Simulation summary

Formula, Symmetry, System, Theory, Remark, Result
surface reaction CH2C(CH)O(ads) + O(ads) → CH2C(C)O(ads) + OH(ads) on Ru(0001), -, -, harmonic transition-state theory on rev-vdW-DF2, this method missed its lab check on barriers, "log10 of the forward reaction rate per site in s⁻¹ at unit coverages and 200 °C -1.8; log10 of the forward reaction rate per site in s⁻¹ at unit coverages and 300 °C 0.8; log10 of the forward reaction rate per site in s⁻¹ at unit coverages and 400 °C 2.7; log₁₀(k_−1/s⁻¹), reverse step, per site with θ = 1 for each reacting adsorbate, T = 300 °C 4.5"
"(Be, Hf)-codoped w-GaN with Be on 25% and Hf on 25% of cation sites", -, "stress-free, one quasi-random Ga24Be12Hf12N48 cell", LDA, not checked against measurements, thickness coupling coefficient kt² 6.1 %
HfZrO4, Pc, "Ge on Hf's site, polar orthorhombic phase, Hf and Zr in alternate (001) planes, charge -1, spin 1/2, about C1 symmetry, nucleus: O with 1 Ge at 1.93 Å, 1 Hf at 2.07 Å and 1 Zr at 2.19 Å, 1.93 Å from the atom with the most spin", HSE06, this charge is never the stable one, ¹⁷O principal hyperfine coupling constant (smallest in magnitude) -42.0 MHz; principal component of A(¹⁷O) with the second-largest magnitude -42.3 MHz; ¹⁷O HFC principal value A_ii (greatest in magnitude) -77.4 MHz; core spin-polarisation contribution to A_iso(¹⁷O) 8.97 MHz
amorphous InGaZnO4 with a low mass density of 4.75 g cm⁻³, -, "O atom (bonded to 2 In and 1 Ga at 1.85 to 2.16 Å), defect-free, quenched sample 7", HSE06 on r2SCAN geometries, such values missed their lab check; a learned potential made the glass, ¹⁷O C_Q 5.50 MHz
tantalum (Ta), No. 229, substitutional Si (Si_Ta), LAK + defect scattering theory, -, residual resistivity per atomic percent in the dilute limit 5.97 μΩ cm per at.%
amorphous phase of In-Ga-Zn-O with 3:1:1 cation stoichiometry, -, "Zn atom (neighbours O at 1.89, 1.93, 2.05 and 2.19 Å; nearest metal In at 3.12 Å; 2.07 Å from the defect) at an O vacancy (charge +2; the missing O was bonded to 2 In, 1 Ga and 1 Zn; nearest metals Zn at 2.1 Å, In at 2.4 Å, Ga at 2.5 Å, In at 2.7 Å and Zn at 3.3 Å)", LAK ΔSCF on r2SCAN geometries, "not checked against measurements; a learned potential made the glass; includes a lasting rearrangement of the glass; without the cell's charged background, about 0.2 eV higher per unit of positive charge", Zn 2p core-level binding energy shift relative to the Zn average in the defect-free film 0.44 eV
molybdenum (Mo), No. 229, "freestanding 1.18-nm-diameter nanowire oriented along the [111] direction, 19 atoms per repeat", PBEsol on rescaled r2SCAN geometries, this method missed its lab check on elements' work functions, Φ 4.40 eV
amorphous SiO2 surface with an OH density of 4.1 nm⁻², -, "reaction C11H19O2* + H* → Hthd at a full inhibitor layer of 2,2,6,6-tetramethyl-3,5-heptanedione (enol) (bound by Hthd + OH* → C11H19O2* + H2O; 1.4 per nm²), 1.45 nm² cell", transition-state theory on r2SCAN+rVV10, this method missed its lab check on layers' densities and losses; one patch of a glass that a learned potential made; the loss may only thin the layer; the reference surface relaxed to a lower form; the slab has a lower form, "log10 of the net rate per site in s⁻¹ at 150 °C, for this reaction in the absence of competing ones -21.0; log10 of the net rate per site in s⁻¹ at 250 °C, for this reaction in the absence of competing ones -13.5; log10 of the net rate per site in s⁻¹ at 350 °C, for this reaction in the absence of competing ones -8.4; log10 of the net rate per site in s⁻¹ at 450 °C, for this reaction in the absence of competing ones -4.8"
the reaction CH3OH* → CH2OH* + H* on Si-terminated hexagonal MoSi2(10-11), -, -, RPBE//rev-vdW-DF2, not checked against measurements; the surface itself rearranges, "energy change of the surface reaction, each species adsorbed on its own 0.03 eV"
hydroxylated cubic bixbyite Y2O3(111) (3.1 bridging OH/nm²), -, "surface Y atom (bonded to 6 O, and to Cl of the adsorbate; 1.6 Å below the adsorbate-free surface's top heavy atom) beside the adsorbed product of the step O-H* + HfCl4 → O-HfCl3* + HCl, coverage 0.52 per nm²", HSE06 ΔSCF on r2SCAN+rVV10 geometries, "its lab check passed, but had no case like this; the product may have lower forms; less sure for a transition metal in a compound", XPS chemical shift of Y 3d5/2 from the substrate component 0.24 eV
OH-terminated m-ZrO2(-111) (4.5 bridging OH nm⁻²), -, "surface Zr atom (bonded to 8 O; 1.9 Å below the adsorbate-free surface's top heavy atom) beside reacted B2H6 (rearranged), coverage 0.75 per nm²", PBEsol ΔSCF on r2SCAN+rVV10 geometries, "its lab check passed, but had no case like this; its calibration, in a metal, may not carry over; other products may be lower; less sure for a transition metal in a compound", BE(Zr 3d5/2) relative to E_vac of the surface prior to adsorption (single-line experimental calibration) 186.00 eV
amorphous HfO2 surface with an OH density of 6.7 nm⁻², -, "reaction Hf(NMe2)4 → HfC8H24N4(H)* (in which the surface's O-H bond parts, with what it took from the surface in brackets; Hf(NMe2)4 = tetrakis(dimethylamido)hafnium) at a full inhibitor layer of 2,2,6,6-tetramethyl-3,5-heptanedione (enol) (bound by Hthd + OH* → C11H19O2* + H2O; 1.7 per nm²), 1.19 nm² cell", HSE06-D3(BJ)//r2SCAN+rVV10, not checked against measurements; one patch of a glass that a learned potential made, "energy of the transition state with respect to the separated reactants 1.04 eV; activation energy E_a referenced to the adsorbed state 1.74 eV; shift of the transition-state energy by the inhibitor, inhibited less uninhibited surface, each at its best site 3.52 eV; reaction energy to the adsorbed products, relative to the separated reactants -0.52 eV"
the gas-phase dissociation Hf(CH2Ph)Cl3 → HfCl3 + CH2Ph, -, -, PBE0-D3(BJ)//ωB97X-D3(BJ), not checked against measurements, "bond strength (BDE, 0 K) 2.93 eV"
CH3CH(CH3)NC(CH3)NC(CH3)2O_ads on copper (111), -, -, rev-vdW-DF2, this method missed its lab check, formation energy w.r.t. CH4(g) + NH3(g) + H2O(g) + H2(g) 6.62 eV
Al3Ru2, No. 139, "bound N–vacancy pair, with the vacancy on the Al site,, the lowest of the inequivalent Al sites, N next to 1 Al and 4 Ru, including the vacancy's formation, N taken from N2 gas, removed Al referred to the pure element", r²SCAN, not checked against measurements, E_sol (no ZPE) 2.99 eV; E_sol (with ZPE) 3.00 eV
In-Ga-O in the amorphous phase (In:Ga at. ratio 2:1), -, "O atom (bonded to 3 In and 1 Ga; 2.63 Å from the defect) at interstitial H (charge +1; as a hydroxyl; nearest metals Ga at 2.5 Å, Ga at 2.6 Å, Ga at 2.6 Å, In at 2.8 Å and In at 2.9 Å)", LAK on r2SCAN geometries, such values missed their lab check; a learned potential made the glass, ¹⁷O C_Q -1.60 MHz
gas-phase reaction SiH3(NEt2) → SiH3(NHEt) + C2H4, -, -, transition-state theory on ωB97M(2)//PBE0-D3(BJ), not checked against measurements, log10 k∞ (s⁻¹) at 200 °C -18.9; log10 k∞ (s⁻¹) at 300 °C -13.2; log10 k∞ (s⁻¹) at 400 °C -9.2
3C-SiC, F-43m, "B on Si's site, 3C polytype, charge 0, spin 1/2, about C3v symmetry", HSE06, -, total boron spin population 0.03 electrons; total carbon spin population 0.91 electrons; total silicon spin population 0.06 electrons
clean cobalt (0001) surface, -, "ordered monolayer of the amine C12H27N (R-NH2 → RNH2*, R = dodecyl)", rev-vdW-DF2, this kind of calculation missed its lab check, "surface density that minimises the energy per adsorbed molecule (3.81, 4.76 and 5.44 compared) 3.81 molecules/nm²"
"H/Si(100)-(2×1) (1 ML, one H per dimer atom)", -, "N atom (in C10H24MoN3; bonded to C and Mo; one of 2 alike) of the adsorbed product of the step Si-H* + Mo(NtBu)2(NMe2)2 → Si-Mo(NtBu)2(NMe2)* + HNMe2, coverage 0.85 per nm²", r2SCAN ΔSCF on r2SCAN+rVV10 geometries, "its lab check passed, but had no case like this; the product may have lower forms", BE(N 1s) relative to E_vac of the surface prior to adsorption (single-line experimental calibration) 401.84 eV
gaseous Zn(MeCp), -, name: (methylcyclopentadienyl)zinc, ωB97M-V without VV10//ωB97X-D3(BJ), not checked against measurements, isotropic static electronic polarizability 14.6 Å3
amorphous In-Ga oxide (In:Ga = 1:5), -, "O atom (bonded to 3 Ga; 2.75 Å from the defect) (the higher in coupling of 2 such) at an O vacancy holding one H (charge -1; as H on metal; the missing O was bonded to 3 Ga; nearest metals Ga at 1.6 Å, In at 1.8 Å, Ga at 2.1 Å, Ga at 3.1 Å and Ga at 3.4 Å)", r²SCAN, "such values missed their lab check; a learned potential made the glass; metals trap two of the electrons, and in HSE06 such forms are almost never as stable as charge +1", ¹⁷O C_Q 6.09 MHz; asymmetry parameter of the nuclear quadrupole interaction 0.51
"V,N-codoped polar orthorhombic ZrO2 (Pca2₁) with V on 12.5% of cation sites and N on 6.25% of anion sites", -, "stress-free, one quasi-random Zr28V4O60N4 cell", r2SCAN+rVV10, the polar phase is strongly distorted; a more distorted form of the stress-free polar phase is lower, V effective coordination number 3.9; average first-shell bond length of V 1.804 angstrom; Zr effective coordination number 6.3; average first-shell bond length of Zr 2.131 angstrom; O effective coordination number 3.1; average first-shell bond length of O 2.101 angstrom
SiFI3* → SiI3* + F* on the Si-terminated Mo3Si(110) surface, -, -, rev-vdW-DF2, not checked against measurements, "energy change of the surface reaction, each species adsorbed on its own -0.02 eV"